DFT results

HSE06 fit to orders gives KFeP<sub>2</sub>O<sub>7</sub> (P2<sub>1</sub>/c) (transition: Néel) a paramagnetic Curie temperature θ<sub>p</sub> by energy-mapping analysis with HSE06 of -42 K.
When Co2SiO4 (orthorhombic, Pnma) is measured, the Curie-Weiss temperature is -65 K. HSE06 fit to orders gives Co2SiO4 (Fd-3m) (transition: Curie) a paramagnetic Curie temperature θ<sub>p</sub> by energy-mapping analysis with HSE06 of 79 K.
HSE06 fit to orders gives CoMn2O4 (I41/amd) (transition: Néel) a paramagnetic Curie temperature θ<sub>p</sub> by energy-mapping analysis with HSE06 of -352 K.